First-principles data

compound & space group & functional & permittivity at 633 nm (ε1) & permittivity at 633 nm (ε2) \\
\hline
Bi$_{2}$CSc$_{4}$ & I4/mmm, #139 & r2SCAN meta-GGA & 7.9 & 8.8 \\
Au$_{4}$CuZn$_{3}$ & I4/mmm, #139 & r2SCAN meta-GGA & -14 & 4.2 \\
La2PtS & R-3m & r2SCAN+rVV10 & 0.14 & 3.3 \\
Am$_{2}$Mn$_{2}$O$_{7}$ & Fd-3m, #227 & r2SCAN+U & 3.5 & 1.5 \\
Y2Pt5B & Cm & r2SCAN meta-GGA & -0.73 & 20 \\
Ca3Cu2Sb3 & Cmcm & r2SCAN meta-GGA & 9.4 & 10 \\
BaPt5Ga3 & Cmcm & r2SCAN meta-GGA & -2.0 & 19 \\
SeTe$_{2}$Y$_{3}$ & I4/mmm, #139 & r2SCAN+rVV10 & -4.3 & 4.6 \\
Ca$_{2}$PdPt$_{2}$ & Immm, #71 & r2SCAN meta-GGA & -1.0 & 9.6 \\
Hf2Ni2Ir & P4/mbm & r2SCAN meta-GGA & -3.5 & 16 \\
ScRh2In & Fm-3m & r2SCAN meta-GGA & -3.9 & 14 \\
HfTiGe2Sb2 & P4mm & r2SCAN meta-GGA & 18 & 22 \\
AlPdTi$_{2}$ & Cmmm, #65 & r2SCAN meta-GGA & -2.7 & 17 \\
Mg$_{3}$Pd$_{4}$Sc & P4/mmm, #123 & r2SCAN meta-GGA & -6.3 & 10 \\
GaPdSc$_{2}$ & Pmma, #51 & r2SCAN meta-GGA & 0.57 & 17 \\
AlNiY$_{4}$ & P2$_{1}$/m, #11 & r2SCAN meta-GGA & -0.89 & 18 \\
MgZn$_{4}$Zr$_{5}$ & P4/mmm, #123 & r2SCAN meta-GGA & 4.1 & 29 \\
CaPd$_{4}$Zn$_{8}$ & I4/mmm, #139 & r2SCAN meta-GGA & -11 & 8.2 \\
Bi$_{2}$NSr$_{4}$ & Cmmm, #65 & r2SCAN+rVV10 & 6.4 & 2.9 \\
GeMnY & P4/nmm, #129 & r2SCAN meta-GGA & 5.9 & 23 \\
CaRh4B4 & P42/n & r2SCAN meta-GGA & 8.6 & 20 \\
Co$_{3}$MgSc$_{4}$ & P4/mmm, #123 & r2SCAN meta-GGA & 4.5 & 16 \\
Sc6Au2ON & Fm-3m & r2SCAN meta-GGA & 5.8 & 20 \\
Ge$_{2}$LaPd & Cmcm, #63 & r2SCAN meta-GGA & 0.27 & 15 \\